| Formula | Symmetry | Case | Method | Remark | Result |
|---|---|---|---|---|---|
| cubic Cu₃PSe₄ | P-43m, cubic | neutral vacant Se site, 32-atom host supercell, chemical potentials taken from the elemental phases | OFR2 | doubtful: it includes the strain energy of another functional's geometry | formation energy E_f 1.3 eV |
| Pd3Ag2Sn | Cmmm | - | HSE06 | doubtful: it includes the strain energy of another functional's geometry | formation energy -0.4 eV per atom |